Calculated properties

amorphous mixed oxide of indium, gallium and zinc in the atomic proportions 1:1:4, O atom (bonded to 2 Ga and 1 Zn; 3.71 Å from the defect) at an O vacancy (charge +2; the missing O was bonded to 2 In, 1 Ga and 1 Zn; nearest metals In at 1.9 Å, Zn at 2.0 Å, Ga at 2.4 Å, In at 2.6 Å and Zn at 3.2 Å) | r²SCAN (remark: such values missed their lab check; a learned potential made the glass) | quadrupole coupling C_Q of ¹⁷O 4.88 MHz | field-gradient asymmetry η 0.41
amorphous mixed oxide of indium, gallium and zinc in the atomic proportions 10:1:1, O atom (bonded to 3 In; 2.67 Å from the defect) at interstitial H (charge -1; as H on metal; nearest metals In at 1.8 Å, In at 2.0 Å, Ga at 3.2 Å, In at 3.3 Å and Zn at 3.5 Å) | r²SCAN (remark: such values missed their lab check; a learned potential made the glass; usually not the lowest form at this charge) | quadrupole coupling C_Q of ¹⁷O 4.48 MHz | field-gradient asymmetry η 0.37
amorphous mixed oxide of indium, gallium and zinc in the atomic proportions 2:1:1, O atom (bonded to 2 In, 1 Ga and 1 Zn at 1.86 to 2.45 Å), defect-free quenched configuration #6 | LAK on r2SCAN geometries (remark: such values missed their lab check; a learned potential made the glass; the sign means little, as η is near 1) | quadrupole coupling C_Q of ¹⁷O -3.00 MHz
reduced-density amorphous InGaZnO4 (ρ = 5.53 g cm⁻³), O atom (bonded to 4 In; 3.52 Å from the defect) at interstitial H (charge +1; as a hydroxyl; nearest metals Zn at 2.6 Å, In at 2.7 Å, In at 2.8 Å, Ga at 3.2 Å and Ga at 3.2 Å) | HSE06 on r2SCAN geometries (remark: such values missed their lab check; a learned potential made the glass; includes a lasting rearrangement of the glass; the sign means little, as η is near 1) | quadrupole coupling C_Q of ¹⁷O -0.63 MHz